Within r2SCAN+rVV10//rev-vdW-DF2, the reaction MoHCp(CO)3* → MoH(CO)3* + (Cp)* on Mo(110) precovered with 1.7 (Cp) per nm² (1.75 nm² cell) (remark: the same calculation in rev-vdW-DF2 missed its lab check on clean surfaces' barriers; only an estimate, as no saddle converged; the clean surface's value is doubtful) is found to have a change in transition-state energy from the clean surface, with both energies relative to the gas of 0.22 eV.
the elementary step CH3OH* → CH3* + OH* on the Ru(10-15) surface precovered by acetylacetonate (1.8 per nm²) (1.69 nm² cell, acac: acetylacetonate) was studied in RPBE//rev-vdW-DF2 (remark: the barrier may be too high, as the path starts above the reactants' lowest state; the clean surface was searched harder than the layer; the clean surface's cell may differ in width), where its change in transition-state energy from the clean surface, with both energies relative to the gas equals 0.49 eV.
Within optB88-vdW//rev-vdW-DF2, the reaction Ir(C2H4)2(Cp)* → Ir(C2H4)(Cp)* + C2H4* on Ir(211) precovered with 7.7 CO per nm² (in-plane cell area 1.82 nm²) (remark: the same calculation in rev-vdW-DF2 missed its lab check on clean surfaces' barriers; the clean surface was searched harder than the layer; it binds differently on the clean surface; the clean surface's value is doubtful) is found to have a change in transition-state energy from the clean surface, with both energies relative to the gas of 2.68 eV.
the reaction H2O2* → 2 OH* on Rh(111) precovered with 11.9 O per nm² (1.01 nm² cell) was studied in rev-vdW-DF2 (remark: this method missed its lab check on clean surfaces' barriers; the clean surface's value is doubtful), where its change in transition-state energy from the clean surface, with both energies relative to the gas equals 0.37 eV.
Within RPBE//rev-vdW-DF2, the reaction Co(CO)4* → Co(CO)3* + CO* on Co/Si-terminated CoSi(100) precovered with 20.5 Co per nm² (1.17 nm² cell) (remark: the clean surface's value is doubtful) is found to have a change in transition-state energy from the clean surface, with both energies relative to the gas of -0.79 eV.
the reaction Sc(Me-amd)3* → Sc(CH3NC(CH3)NCH2)(Me-amd)2* + H* on Al/Sc-terminated Al3Sc(111) precovered with 6.9 CH3 per nm² (2.03 nm² cell, Me-amd: N,N'-dimethylacetamidinate) was studied in optB88-vdW//rev-vdW-DF2 (remark: the same calculation in rev-vdW-DF2 missed its lab check on clean surfaces' barriers; it binds differently on the clean surface), where its change in transition-state energy from the clean surface, with both energies relative to the gas equals 2.10 eV.
the reaction SiCl4* → SiCl3* + Cl* on Si-terminated CoSi2(111) precovered with 5.4 Co per nm² (1.12 nm² cell) was studied in r2SCAN+rVV10//rev-vdW-DF2 (remark: the same calculation in rev-vdW-DF2 missed its lab check on clean surfaces' barriers; may include the slab's own magnetism; the program warned about an electronic state; the saddle is mainly another motion than the bond's breaking; it binds differently on the clean surface), where its change in transition-state energy from the clean surface, with both energies relative to the gas equals -1.38 eV.
Within optB88-vdW//rev-vdW-DF2, the reaction Mo(C6H6)2* → Mo(C6H6)* + C6H6* on Si-terminated tetragonal MoSi2(112) precovered with 19.4 Mo per nm² (1.65 nm² cell) (remark: the same calculation in rev-vdW-DF2 missed its lab check on clean surfaces' barriers; the barrier may be far too high, as the path may not begin at the reactant's lowest pose; the surface itself rearranges; the clean surface's value is doubtful; only an estimate, as no saddle converged; it binds differently on the clean surface) is found to have a change in transition-state energy from the clean surface, with both energies relative to the gas of -5.42 eV.
SiHI2* → SiI2* + H* on N-precovered, Si-terminated Mo3Si(110) (14.8 N/nm²) (in-plane cell area 1.35 nm²) was studied in RPBE//rev-vdW-DF2 (remark: the layer has a lower arrangement that the search missed; the surface itself rearranges; counts from the reactant's rearranged layer; the top may be too high, as its layer is in a higher form than the reactant's; may include a further rebuilding of the surface; the top lies below the separated reactants or products), where its change in transition-state energy from the clean surface, with both energies relative to the gas equals 0.59 eV.
Within optB88-vdW//rev-vdW-DF2, the reaction Ti(N(CH3)2)2Cl2* → Ti(CH3NCH2)(N(CH3)2)Cl2* + H* on Al-terminated γ-TiAl(110) precovered with 5.8 C2H5 per nm² (in-plane cell area 1.37 nm²) (remark: the same calculation in rev-vdW-DF2 missed its lab check on clean surfaces' barriers; the surface itself rearranges; may include a further rebuilding of the surface; it binds differently on the clean surface) is found to have a change in transition-state energy from the clean surface, with both energies relative to the gas of 2.20 eV.
HCl* → Cl* + H* on RhAl(110) (Al/Rh-terminated) with 7.9 P/nm² preadsorbed (in-plane cell area 1.01 nm²) was studied in RPBE//rev-vdW-DF2 (remark: the layer has a lower arrangement that the search missed; the surface itself rearranges; the search may have missed a lower arrangement of the layer; the clean surface's value is doubtful), where its change in transition-state energy from the clean surface, with both energies relative to the gas equals -0.11 eV.
Within r2SCAN+rVV10//rev-vdW-DF2, the reaction Ni(acac)2* → Ni(acac)* + acac* on Ni/Si-terminated NiSi(111) precovered with 7.8 Ni per nm² (1.54 nm² cell, acac: acetylacetonate) (remark: the same calculation in rev-vdW-DF2 missed its lab check on clean surfaces' barriers; the surface itself rearranges; DFT didn't follow the whole path; the clean surface's value is doubtful; it binds differently on the clean surface) is found to have a change in transition-state energy from the clean surface, with both energies relative to the gas of 0.96 eV.